First-principles data

Q: What does r²SCAN give for Hf2NbC3 in No. 164?
A: The volume is 12.0 Å³ per atom.

Task: estimate the SOGGA11 result for GeC (germanium carbide) in No. 136.
Answer: volume 12.4 Å³ per atom

Task: estimate the WC result for ScTi5 in No. 189 (remark: doubtful: it includes the strain energy of another functional's geometry).
Answer: formation energy 0.03 eV per atom

Q: What does OFR2 give for Cs2TeSOF4 in No. 8?
A: The electron effective mass is 1.02 electron masses.